First-principles data

compound & space group & functional & remark & result \\
\hline
Sr4Pd3Cu & Pmm2 & DFT-r2SCAN & - & mean Bader basin volume V_Bader of Sr 21.6 Å3; mean Bader basin volume V_Bader of Pd 34.5 Å3; mean Bader basin volume V_Bader of Cu 29.7 Å3 \\
rhombohedral KNa2NpCl6 & R3, rhombohedral & r²SCAN+rVV10 & - & energy separation to the next valence band of the same spin 0.11 eV; magnitude of the VBM offset between spin channels 2.82 eV \\
orthorhombic CaMn2PN & Cmcm, orthorhombic & DFT-r2SCAN & - & energy separation to the next valence band of the same spin 0.31 eV \\
monoclinic NaGaH3 & P21/c, monoclinic & DFT-r2SCAN & - & effective mass of electrons at an angle of 7° to the crystallographic a axis 0.52 m₀; electron effective mass along b 0.65 m₀; electron effective mass along a direction 7° from the reciprocal axis c* 4.8 m₀ \\
tetragonal La2Ni3IrAs4 & P-4m2, tetragonal & DFT-r2SCAN & - & electric field gradient Vzz at La 2.16 ×10²¹ V/m²; lanthanum electric field gradient (EFG) asymmetry parameter 0.69; magnitude of the La quadrupole coupling constant 10.8 MHz; highest NQR transition frequency for La 2.19 MHz \\
trigonal HfCo8Zn3 & P3m1, trigonal & DFT-r2SCAN & - & ħω_p 3.93 eV; Fermi-surface rms average of vF 2.98 ×10⁵ m/s; bulk resistivity × electron mean free path 11.6 ×10⁻¹⁶ Ω m²; ωp,min 3.79 eV; max. plasma freq. 4.21 eV; electrical resistivity times electron mean free path (ρ·λ) for transport along the best axis 11.1 ×10⁻¹⁶ Ω m² \\
orthorhombic Sc2PuS4 & Cmcm, orthorhombic & DFT-r2SCAN & - & abs(m_spin) on Pu (SOC) 4.79 μB \\
tetragonal Pr3Si6N11 & P4bm, tetragonal & DFT-HSE06 & 4f levels left out & calculated band gap Eg 4.07 eV \\
tetragonal Rb3WF7 & P4/mbm, tetragonal & r²SCAN+U & - & effective density of states at the valence band edge at 300 K 1.2e+21 cm⁻³; energy separation to the next valence band of the same spin 0.00 eV; magnitude of the VBM offset between spin channels 1.59 eV \\
orthorhombic KMnCl3 (potassium manganese trichloride) & Pnma, orthorhombic & r²SCAN+U & - & slope of Eg versus pressure -81.7 meV/GPa; calculated dE_g/d ln V 1.99 eV; calculated volume deformation potential of the minimum direct band gap 1.68 eV; d ln M/d ln V 0.01; bulk modulus 24.3 GPa \\
orthorhombic Ba2ZnBi2 & Cmc21, orthorhombic & DFT-HSE06 & - & calculated band gap Eg 0.29 eV \\
triclinic LiCo(PO4)F & P-1, triclinic & r²SCAN+U shifted to the HSE06 gap & - & direct-transition absorption onset at α = 1 × 10⁴ cm⁻¹ 2.93 eV; calculated optical absorption onset relative to Eg 0.05 eV; direct-transition absorption onset at α = 10 × 10⁴ cm⁻¹ 3.06 eV; direct absorption coefficient at 589 nm 0.00 per μm; ideal solar cell efficiency for a 0.5 μm thick absorber with direct absorption only 5.4 % \\
orthorhombic CoAl2TeO8 & Cmmm, orthorhombic & r²SCAN+U & - & energy above hull (E_hull) 76 meV/atom; ρ 5.41 g/cc; ΔHf (incl. SOC) -2.032 eV atom⁻¹ \\
orthorhombic NH4LiBeF4 & Pna21, orthorhombic & DFT-r2SCAN & - & K/G 2.47; longitudinal sound velocity vL 5.51 km s⁻¹; vt 2.83 km s⁻¹; Debye sound velocity vD 3.17 km s⁻¹; θD 453 K; κL,min 1.4 W m-1 K-1 \\
monoclinic Sc3Au4Al2 & C2/m, monoclinic & DFT-r2SCAN & - & E_f -0.80 eV atom⁻¹ \\
cubic CrZn7 & Fm-3m, cubic & DFT-r2SCAN & - & σ_abs/V for a small spherical nanoparticle in water at λ = 400–700 nm 9.5 μm²/μm³; σ_abs/V for a small spherical nanoparticle in water at λ = 700–1350 nm 2.4 μm²/μm³ \\